DFT results

compound & symmetry & system & method & volume change [%] \\
\hline
CaGeTe2 & R-3m & at 4 GPa & r²SCAN & -7.338 \\
hexagonal Al1 H1 Na1 P1 & P6$_3$mc & P = 10 GPa & r²SCAN & -16.12 \\
tetragonal ordered Sn$_{0.125}$Si$_{0.875}$ & I$\bar{4}$2m & P = 2 GPa & r²SCAN & -2.153 \\
chalcopyrite BeSiN2 & I-42d & at 10 GPa & r²SCAN & -3.858 \\
rhombohedral N9 Sb1 & R$\bar{3}$ & P = 6 GPa & r²SCAN+D3(BJ) & -15.88 \\
Ga2TeS & P63mc & at 1 GPa & HSE06+D3 & -4.597 \\
trigonal Al2 As3 B1 & P3m1 & P = 3 GPa & r²SCAN & -3.254 \\
tetragonal Cu1 Ir1 Ni1 & I4mm & P = 5 GPa & r²SCAN & -2.026 \\
InGaB2N4 & I-42m & at 1.5 GPa & r²SCAN & -0.611 \\
4H-carborundum & - & P = 7.5 GPa & r²SCAN & -3.057 \\
orthorhombic AgAlS$_2$ (silver aluminum disulfide) & Pna2$_1$ & P = 6 GPa & r²SCAN & -7.337 \\
GaAl5N4P2 & P3m1 & at 4.5 GPa & r²SCAN & -2.882 \\
rhombohedral ZnSiN$_2$ (zinc silicon nitride) & R$\bar{3}$m & P = 4 GPa & PBEsol & -1.534 \\
tetragonal ordered Mg$_{0.5}$Cd$_{0.5}$Te & P$\bar{4}$m2 & P = 1.5 GPa & r²SCAN & -3.472 \\
hexagonal boron nitride & - & P = 8 GPa & r²SCAN+rVV10 & -11.45 \\
MgScNO & P4/mmm & at 5 GPa & r²SCAN & -2.479 \\